formula & space group & case & theory & remark & result & lab value \\
\hline
Pb5Se4Te & R-3m & at 6 GPa & PET-MAD-S 1.6 (machine-learned potential) & - & volume 27.6 Å³/atom & - \\
stannite Cu$_2$CdSnS$_4$ & I$\bar{4}$2m, no. 121 & - & r²SCAN+D3(BJ) & - & volume 20.8 Å³/atom & - \\
tetragonal ScRuRh$_2$B & P4/mmm, no. 123 & - & r²SCAN & - & density of states within about 0.2 eV of the Fermi level 0.478 states/eV per atom; Drude plasma energy (mean over directions) 4.148 eV; Drude plasma energy (in the basal plane) 3.755 eV; Drude plasma energy (along c) 4.838 eV; resistivity times mean free path, ρλ (mean over directions) 13.47 10⁻¹⁶ Ω m²; resistivity times mean free path, ρλ (in the basal plane) 16.02 10⁻¹⁶ Ω m² & - \\
monoclinic ordered In$_{0.6}$Ga$_{0.4}$Sb & Cm, no. 8 & - & HSE06 & - & hole mass (harmonic mean over directions) 0.059 m_e & - \\
tetragonal Ag$_2$CuSbTe$_4$ & I$\bar{4}$2m, no. 121 & under uniaxial strain of -1% in the [100] direction & r²SCAN & without LO-TO splitting & highest zone-center phonon frequency 170 cm-1 & - \\
monoclinic BAl$_2$N$_3$ & Cc, no. 9 & - & r²SCAN & - & static dielectric constant 9.1 & - \\
W2RuPt & Pmmm & - & MACE-MPA-0 (machine-learned potential) & - & volume 15.4 Å³/atom & - \\
LiCuSc2Se4 & I-42m & +1.8% shear strain between [100] and [001] & r²SCAN & - & lowest optical phonon at the zone centre (negative if imaginary) 60.19 cm⁻¹; mean electronic relative permittivity 6.233; long-wavelength refractive index (mean over directions) 2.497 & - \\
tetragonal KLi$_2$SbS$_4$ & I$\bar{4}$2m, no. 121 & - & optB86b-vdW & doubtful: it includes the strain energy of another functional's geometry & formation energy -1.00 eV/atom & - \\
trigonal SrLaAu$_2$P$_2$ & P$\bar{3}$m1, no. 164 & - & PBEsol & - & density of states within about 0.2 eV of the Fermi level 0.369 states/eV per atom & - \\
orthorhombic Li$_2$H$_4$O$_2$BrI & Pmm2, no. 25 & - & LDA & - & static dielectric constant 11.4 & - \\
tetragonal VB & I4$_1$/amd, no. 141 & - & PET-OMAD-S (machine-learned potential) & - & formation energy -0.90 eV/atom & VB (Cmcm): formation enthalpy -138.49 kJ/mol (298 K) \\
tetragonal La$_4$Ga$_2$O & I4/mmm, no. 139 & - & HSE06 & - & density of states within about 0.2 eV of the Fermi level 0.437 states/eV per atom; shear modulus (Hill average) 28.97 GPa; Young's modulus (Hill average) 74.80 GPa; elastic constant C11 126.2 GPa; elastic constant C12 37.82 GPa; elastic constant C13 34.77 GPa & - \\
orthorhombic CsYCdSe$_3$ & Cmcm, no. 63 & - & r²SCAN & - & lowest optical phonon at the zone centre (negative if imaginary) 36.71 cm⁻¹; mean lattice thermal conductivity at 300 K 1.150 W/(m K); mean lattice thermal conductivity at 300 K with a single isotope of each element 1.162 W/(m K) & - \\
rhombohedral Ni$_2$PtSe$_6$ & R$\bar{3}$, no. 148 & - & PBEsol+DMFT & - & largest lasting moment of a d shell in the paramagnet 0.101 μB; largest instantaneous moment of a d shell 1.089 μB; mass enhancement of the quasiparticles 1.143 & - \\
Au2SiS3 & Cmc21 & - & MACE-MPA-0 (machine-learned potential) & - & volume 23.6 Å³/atom & - \\